First-principles data

compound  space group  case  method  surface energy per unit area [J m-2]
MgPd2As  Pnma  (001) surface, 11.2 Å film  PET-MAD-S 1.6 (machine-learned potential)  1.02